Computed values

PBE run on Pb2Si3CGe4 (Cm) finished: mean nearest-neighbor distance d_NN(Pb) = 2.873 angstrom